DFT results

Formula	Symmetry	System	experimental value	Theory	Remark	Average electron effective mass [m₀]
Br1 Rh1 Te1	No. 12	-	-	rVV10	-	0.35
Bi3 In3 Se5 Te1	No. 8	-	-	r2SCAN meta-GGA	-	0.62
zinc-blende CdTe	F-43m	-	electron mass = 0.096 m_e (298 K, density-of-states)	r2SCAN meta-GGA	-	0.09
Au1 Cl1 Rb2	No. 166	-	-	GGA-PBEsol	-	0.42
ordered Mg0.5Cd0.5Te0.25Se0.75	No. 5	-	-	GGA-PBEsol	-	0.13
Bi1 Te4 Tl5	No. 12	-	-	DFT-LDA	doubtful: the gap is so narrow that the bands may be inverted	0.18
Br5 Cs2 Ni1	No. 107	-	-	r2SCAN meta-GGA	-	2.25
Ga2 Mg2 S5	No. 12	-	-	rev-vdW-DF2	-	0.20
Hf2 S3 Se3 Zr1	No. 157	nanosheet, 1 ML	-	r2SCAN meta-GGA	-	0.43
Al2 As3 In1	No. 36	-	-	HISS	doubtful	0.19
Ag2 Na1 Se2 Tl1	No. 164	-	-	HSE06 hybrid DFT	-	0.09
Pt1 S4 Se2 Sn2	No. 8	nanosheet, 2L	-	rVV10	-	1.12